Calculated properties

compound & space group & case & method & result \\
\hline
wurtzite GaN & - & Li at the Ga position next to Mg at the Ga position, net charge -1, S = 1 spin state, roughly Cs-symmetric & HSE06 & summed spin population Σρ(Ga) -0.03 electrons; summed spin population Σρ(Li) 0.07 electrons; summed spin population Σρ(Mg) 0.01 electrons; summed spin population Σρ(N) 1.96 electrons \\
3C-GaP & - & Hf at the Ga position, 0 charge state, total spin 1/2, near-D2 geometry & PBEsol on HSE06 geometries & summed spin population Σρ(Ga) 0.24 electrons; summed spin population Σρ(Hf) 0.45 electrons; summed spin population Σρ(P) 0.31 electrons \\
β-Ga2O3 & C2/m & Mo on Ga's site, charge +2, spin 1/2, on the Ga site with 6 O at a mean 2.00 Å, about Cs symmetry & PBEsol on HSE06 geometries & summed spin population Σρ(Ga) 0.06 electrons; summed spin population Σρ(Mo) 0.76 electrons; summed spin population Σρ(O) 0.18 electrons \\
rutile SnO2 & P42/mnm & Ga on Sn's site next to In on Sn's site, charge -1, spin 1/2, about Cs symmetry & PBEsol on HSE06 geometries & summed spin population Σρ(Ga) -0.01 electrons; summed spin population Σρ(In) 0.00 electrons; summed spin population Σρ(O) 1.03 electrons; summed spin population Σρ(Sn) -0.02 electrons \\
GaInO₄Zn & P2/m & Li at the Zn position next to Mg at the Zn position, Ga and Zn arranged in rows, +1 charge state, total spin 1, symmetry close to Cs & DD-PBE0 on HSE06 geometries & summed spin population Σρ(Ga) -0.03 electrons; summed spin population Σρ(In) -0.01 electrons; summed spin population Σρ(Li) -0.01 electrons; summed spin population Σρ(Mg) 0.00 electrons; summed spin population Σρ(O) 2.04 electrons; summed spin population Σρ(Zn) 0.00 electrons \\